Simulation summary

| formula | case | functional | remark | binding energy (positive if bound) relative to interstitial H 6.0 Å into the amorphous InGaZnO4 (Fermi level at the VBM of amorphous InGaZnO4) [eV] | binding energy (positive if bound) relative to interstitial H 6.0 Å into the amorphous InGaZnO4 (Fermi level at mid-gap of amorphous InGaZnO4) [eV] | binding energy (positive if bound) relative to interstitial H 6.0 Å into the amorphous InGaZnO4 (Fermi level at the CBM of amorphous InGaZnO4) [eV] |
|---|---|---|---|---|---|---|
| Sn_Ga with added H near the a-SiO2/a-InGaZnO4 interface | 2.6 Å into the amorphous InGaZnO4 from interface 1 | r2SCAN | one site in one model; not checked against measurements | -0.34 | -0.34 | -0.34 |